Computed values

At the LAK level, orthorhombic CsLi₂P in Pmmn, no. 59 shows a calculated Eg,dir − Eg (LAK) of 0.00 eV.